DFT results

Compound & Case & Method & Remark & Length of the Cl–Al bond [Å] & d(Cl–Al_surf) [Å] & z coordinate relative to the highest non-hydrogen atom of the slab without adsorbate [Å] \\
\hline
F-terminated amorphous Al2O3 (7.2 F nm⁻²) & Cl atom (bonded to Al, and to Al of the surface) of intact adsorbed AlMe2Cl, coverage 0.90 per nm² & r²SCAN+rVV10 & one small patch, and a learned potential made the glass; the surface is metastable, as it has a lower form; a bond of the surface opens & 2.34 & 2.30 & 0.6 \\